Simulation summary

| Crystal | Case | Theory | Remark | ΔE_ads relative to the clean surface (positive = weaker adsorption) [eV] |
|---|---|---|---|---|
| CH3CH2OH adsorbed on Mo(110) with a precoverage of 4.5 N(CH3)2 nm⁻² | 1.12 nm² of surface per periodic cell | RPBE//rev-vdW-DF2 | the same calculation in rev-vdW-DF2 missed its lab check on clean surfaces; the layer rearranges into a higher form than its reference, and a lower one may exist; it binds differently on the clean surface | 0.66 |